According to DFT-r2SCAN, the Cu-decorated Σ7(321)/[$\bar{1}$11] STGB in bcc-Mo (substitutional at Mo site, 2.69 solute atoms/nm²) has a closest Cu-Mo approach of 2.47 Å, a Q$_{Bader}$ of solute Cu of -0.57 e and an expansion normal to the boundary relative to the clean boundary of -0.17 Å.